DFT results

crystal & case & functional & remark & initial-state O 1s binding-energy shift (relative to its element's mean in the defect-free film) [eV] & initial-state O 1s binding-energy shift (relative to the same atom without the defect) [eV] \\
\hline
amorphous 2:3:1 indium-gallium-zinc oxide & O atom (bonded to 2 Ga and 1 Zn; 2.57 Å from the defect) at interstitial H (charge -1; as H on metal; nearest metals Ga at 1.7 Å, Zn at 1.8 Å, Ga at 2.7 Å, Ga at 3.1 Å and In at 3.2 Å) & r²SCAN & not checked against measurements; a learned potential made the glass; usually not the lowest form at this charge; without the cell's charged background, about 0.2 eV higher per unit of positive charge; with the core hole its sign may differ & 0.03 & -0.15 \\
amorphous In-Ga oxide (In:Ga = 2:1) & O atom (bonded to 3 In and 1 Ga; 3.14 Å from the defect) at interstitial H (charge -1; as a hydroxyl; nearest metals In at 2.5 Å, Ga at 2.6 Å, In at 2.6 Å, In at 2.7 Å and In at 3.3 Å) & r²SCAN & not checked against measurements; a learned potential made the glass; metals trap two of the electrons, and in HSE06 such forms are almost never as stable as charge +1; without the cell's charged background, about 0.2 eV higher per unit of positive charge; with the core hole its sign may differ & 0.04 & -0.43 \\
amorphous In-Zn oxide (In:Zn = 1:3) & O atom (bonded to 2 In and 2 Zn; 2.61 Å from the defect) at interstitial H (charge -1; as a hydroxyl; nearest metals Zn at 2.4 Å, Zn at 2.7 Å, Zn at 2.7 Å, In at 2.8 Å and In at 2.9 Å) & r²SCAN & not checked against measurements; a learned potential made the glass; it may ionize in a larger cell; metals trap two of the electrons, and in HSE06 such forms are almost never as stable as charge +1; includes a lasting rearrangement of the glass; without the cell's charged background, about 0.2 eV higher per unit of positive charge; with the core hole its sign may differ & 0.11 & -0.09 \\
a-GaZnO (Ga:Zn = 1:2) & O atom (bonded to 2 Ga and 1 Zn; 3.58 Å from the defect) at interstitial H (charge -1; as a hydroxyl; nearest metals Zn at 2.4 Å, Zn at 2.5 Å, Zn at 2.6 Å, Zn at 2.6 Å and Ga at 3.2 Å) & r²SCAN & not checked against measurements; a learned potential made the glass; metals trap two of the electrons, and in HSE06 such forms are almost never as stable as charge +1; includes a lasting rearrangement of the glass; without the cell's charged background, about 0.2 eV higher per unit of positive charge; with the core hole its sign may differ & 0.07 & 0.09 \\
amorphous In-Ga-Zn oxide (In:Ga:Zn = 1:3:6) & O atom (bonded to 2 Ga and 1 Zn; 2.87 Å from the defect) (the lower in shift of 2 such) at an O vacancy holding one H (charge +1; as H on metal; the missing O was bonded to 1 Ga and 3 Zn; nearest metals Ga at 1.8 Å, Zn at 2.0 Å, Zn at 2.3 Å, Zn at 2.8 Å and Ga at 3.4 Å) & r²SCAN & not checked against measurements; a learned potential made the glass; without the cell's charged background, about 0.2 eV higher per unit of positive charge; with the core hole its sign may differ & 0.42 & -0.03 \\
amorphous 3:2:1 indium-gallium-zinc oxide & O atom (bonded to 2 In and 1 Ga; 3.49 Å from the defect) at interstitial H (charge +1; as a hydroxyl; nearest metals Ga at 2.5 Å, In at 2.6 Å, In at 2.7 Å, In at 2.8 Å and In at 2.8 Å) & r²SCAN & not checked against measurements; a learned potential made the glass; without the cell's charged background, about 0.2 eV higher per unit of positive charge; with the core hole its sign may differ & -0.43 & 0.09 \\
a-InZnO (In:Zn = 5:1) & O atom (bonded to 4 In; 2.46 Å from the defect) at interstitial H (charge -1; as H on metal; nearest metals In at 1.8 Å, In at 2.3 Å, In at 2.5 Å, In at 3.1 Å and In at 3.1 Å) & r²SCAN & not checked against measurements; a learned potential made the glass; usually not the lowest form at this charge; includes a lasting rearrangement of the glass; without the cell's charged background, about 0.2 eV higher per unit of positive charge; with the core hole its sign may differ & -0.47 & -0.21 \\
amorphous 2:1:2 indium-gallium-zinc oxide & O atom (neighbours Ga at 1.90 Å (which has 4 O), Zn at 2.07 Å (5 O), In at 2.08 Å (4 O), Zn at 2.08 Å (3 O); 2.57 Å from the defect) at interstitial H (charge -1; as H on metal; nearest metals Zn at 1.6 Å, In at 2.1 Å, In at 2.6 Å, In at 3.0 Å and In at 3.4 Å) & r²SCAN & not checked against measurements; a learned potential made the glass; usually not the lowest form at this charge; without the cell's charged background, about 0.2 eV higher per unit of positive charge; with the core hole its sign may differ & -0.08 & -0.55 \\
amorphous 4:1:1 indium-gallium-zinc oxide & O atom (bonded to 2 In and 1 Ga; 2.68 Å from the defect) at interstitial H (charge -1; as a hydroxyl; nearest metals In at 2.4 Å, Ga at 2.5 Å, In at 2.5 Å, In at 2.6 Å and Zn at 2.7 Å) & r²SCAN & not checked against measurements; a learned potential made the glass; it may ionize in a larger cell; metals trap two of the electrons, and in HSE06 such forms are almost never as stable as charge +1; includes a lasting rearrangement of the glass; without the cell's charged background, about 0.2 eV higher per unit of positive charge; with the core hole its sign may differ & -0.47 & -0.14 \\
a-GaZnO (Ga:Zn = 5:1) & O atom (bonded to 3 Ga; 3.35 Å from the defect) at an O vacancy holding one H (charge +1; as H on metal; the missing O was bonded to 2 Ga and 1 Zn; nearest metals Ga at 2.0 Å, Ga at 2.0 Å, Zn at 2.6 Å, Ga at 3.1 Å and Ga at 3.3 Å) & r²SCAN & not checked against measurements; a learned potential made the glass; without the cell's charged background, about 0.2 eV higher per unit of positive charge; with the core hole its sign may differ & 0.28 & 0.07 \\
a-InGaO (In:Ga = 1:2) & O atom (bonded to 1 In and 2 Ga; 1.67 Å from the defect) at interstitial H (charge -1; as a hydroxyl; nearest metals Ga at 2.4 Å, In at 2.6 Å, Ga at 2.7 Å, Ga at 2.8 Å and Ga at 3.1 Å) & r²SCAN & not checked against measurements; a learned potential made the glass; metals trap two of the electrons, and in HSE06 such forms are almost never as stable as charge +1; includes a lasting rearrangement of the glass; without the cell's charged background, about 0.2 eV higher per unit of positive charge; with the core hole its sign may differ & -0.25 & 0.25 \\
amorphous 1:4:1 indium-gallium-zinc oxide & O atom (bonded to 3 Ga; 3.20 Å from the defect) at an O vacancy (charge +2; the missing O was bonded to 1 In, 1 Ga and 1 Zn; nearest metals Zn at 2.2 Å, In at 2.4 Å, Ga at 2.7 Å, Ga at 3.2 Å and Ga at 3.8 Å) & r²SCAN & not checked against measurements; a learned potential made the glass; without the cell's charged background, about 0.2 eV higher per unit of positive charge; with the core hole its sign may differ & -0.05 & -0.04 \\
a-GaZnO (Ga:Zn = 2:1) & O atom (bonded to 2 Ga and 1 Zn; 3.26 Å from the defect) at an O vacancy (charge +2; the missing O was bonded to 2 Ga and 1 Zn; nearest metals Ga at 1.9 Å, Ga at 2.0 Å, Zn at 2.0 Å, Zn at 3.2 Å and Ga at 3.3 Å) & r²SCAN & not checked against measurements; a learned potential made the glass; includes a lasting rearrangement of the glass; without the cell's charged background, about 0.2 eV higher per unit of positive charge; with the core hole its sign may differ & -0.39 & -0.15 \\
amorphous 3:1:1 indium-gallium-zinc oxide & O atom (bonded to 3 In; 3.71 Å from the defect) at interstitial H (charge -1; as a hydroxyl; nearest metals Zn at 2.4 Å, Zn at 2.7 Å, In at 2.7 Å, In at 2.9 Å and In at 2.9 Å) & r²SCAN & not checked against measurements; a learned potential made the glass; metals trap two of the electrons, and in HSE06 such forms are almost never as stable as charge +1; includes a lasting rearrangement of the glass; without the cell's charged background, about 0.2 eV higher per unit of positive charge; with the core hole its sign may differ & -0.66 & -0.08 \\
In2O3 in the amorphous state & O atom (bonded to 4 In; 3.12 Å from the defect) at an O vacancy (charge +2; the missing O was bonded to 3 In; nearest metals In at 2.3 Å, In at 2.3 Å, In at 2.6 Å, In at 3.0 Å and In at 3.5 Å) & r²SCAN & not checked against measurements; a learned potential made the glass; includes a lasting rearrangement of the glass; without the cell's charged background, about 0.2 eV higher per unit of positive charge; with the core hole its sign may differ & 0.28 & -0.02 \\
amorphous In-Ga-Zn oxide (In:Ga:Zn = 1:1:4) & O atom (bonded to 1 Ga and 3 Zn; 3.96 Å from the defect) at an O vacancy with one H 3.8 Å away (charge -1; as H on metal; the missing O was bonded to 1 In, 1 Ga and 2 Zn; the metals nearest to the vacant site are Zn at 1.6 Å, In at 1.6 Å, Zn at 2.1 Å, Zn at 2.4 Å and Ga at 2.9 Å) & r²SCAN & not checked against measurements; a learned potential made the glass; it may ionize in a larger cell; metals trap two of the electrons, and in HSE06 such forms are almost never as stable as charge +1; without the cell's charged background, about 0.2 eV higher per unit of positive charge; with the core hole its sign may differ & 0.67 & 0.00 \\
a-InZnO (In:Zn = 1:5) & O atom (bonded to 2 In and 2 Zn; 2.87 Å from the defect) at an O vacancy holding two H (charge 0; as two H on metals; the missing O was bonded to 2 In and 2 Zn; nearest metals Zn at 2.1 Å, Zn at 2.1 Å, In at 2.2 Å, In at 2.8 Å and Zn at 3.2 Å) & r²SCAN & not checked against measurements; a learned potential made the glass; with the core hole its sign may differ & 0.23 & 0.27 \\
a-GaZnO (Ga:Zn = 1:1) & O atom (bonded to 2 Ga and 1 Zn; 3.32 Å from the defect) at an O vacancy holding two H (charge +2; as one H on metal and a hydroxyl; the missing O was bonded to 2 Ga and 1 Zn; nearest metals Ga at 1.9 Å, Ga at 1.9 Å, Ga at 3.5 Å, Zn at 3.8 Å and Ga at 3.8 Å) & r²SCAN & not checked against measurements; a learned potential made the glass; includes a lasting rearrangement of the glass; without the cell's charged background, about 0.2 eV higher per unit of positive charge; with the core hole its sign may differ & -0.23 & -0.49 \\
amorphous 5:1:6 indium-gallium-zinc oxide & O atom (bonded to 2 In and 2 Zn; 3.80 Å from the defect) at interstitial H (charge -1; as a hydroxyl; nearest metals In at 2.6 Å, In at 2.6 Å, In at 2.6 Å, Ga at 2.7 Å and Zn at 2.9 Å) & r²SCAN & not checked against measurements; a learned potential made the glass; it may ionize in a larger cell; metals trap two of the electrons, and in HSE06 such forms are almost never as stable as charge +1; includes a lasting rearrangement of the glass; without the cell's charged background, about 0.2 eV higher per unit of positive charge; with the core hole its sign may differ & -0.17 & 0.10 \\
amorphous 2:1:3 indium-gallium-zinc oxide & O atom (bonded to 2 In and 2 Zn; 3.34 Å from the defect) at an O vacancy holding two H (charge +2; as one H on metal and a hydroxyl; the missing O was bonded to 4 In; nearest metals In at 2.2 Å, In at 2.2 Å, In at 2.5 Å, Zn at 3.0 Å and In at 3.1 Å) & r²SCAN & not checked against measurements; a learned potential made the glass; includes a lasting rearrangement of the glass; without the cell's charged background, about 0.2 eV higher per unit of positive charge; with the core hole its sign may differ & -0.05 & 0.04 \\
a-InGaO (In:Ga = 1:1) & O atom (bonded to 3 In and 1 Ga; 3.83 Å from the defect) at interstitial H (charge -1; as a hydroxyl; nearest metals Ga at 2.6 Å, In at 2.7 Å, In at 2.9 Å, In at 2.9 Å and Ga at 2.9 Å) & r²SCAN & not checked against measurements; a learned potential made the glass; metals trap two of the electrons, and in HSE06 such forms are almost never as stable as charge +1; without the cell's charged background, about 0.2 eV higher per unit of positive charge; with the core hole its sign may differ & 0.36 & 0.01 \\
amorphous 1:3:2 indium-gallium-zinc oxide & O atom (bonded to 1 In, 1 Ga and 1 Zn; to 1 In, 1 Ga and 2 Zn without the defect; 2.48 Å from the defect) at an O vacancy (charge 0; the missing O was bonded to 2 In and 2 Zn; nearest metals Zn at 1.4 Å, In at 1.8 Å, Zn at 2.3 Å, In at 3.1 Å and Zn at 3.2 Å) & r²SCAN & not checked against measurements; a learned potential made the glass; with the core hole its sign may differ & 0.07 & 0.00 \\
amorphous In-Ga-Zn oxide (In:Ga:Zn = 10:1:1) & O atom (bonded to 2 In and 1 Ga; 3.17 Å from the defect) at interstitial H (charge -1; as a hydroxyl; nearest metals In at 2.4 Å, In at 2.7 Å, In at 2.8 Å, Ga at 2.9 Å and In at 3.4 Å) & r²SCAN & not checked against measurements; a learned potential made the glass; the structure isn't a minimum in HSE06; it may ionize in a larger cell; metals trap two of the electrons, and in HSE06 such forms are almost never as stable as charge +1; includes a lasting rearrangement of the glass; without the cell's charged background, about 0.2 eV higher per unit of positive charge; with the core hole its sign may differ & 0.23 & -0.16 \\
a-InGaO (In:Ga = 3:1) & O atom (bonded to 3 In and 1 Ga; 3.37 Å from the defect) at an O vacancy holding one H (charge +1; as H on metal; the missing O was bonded to 3 In and 1 Ga; nearest metals Ga at 1.8 Å, In at 2.2 Å, In at 2.3 Å, In at 2.8 Å and Ga at 3.4 Å) & r²SCAN & not checked against measurements; a learned potential made the glass; without the cell's charged background, about 0.2 eV higher per unit of positive charge; with the core hole its sign may differ & 0.26 & 0.12 \\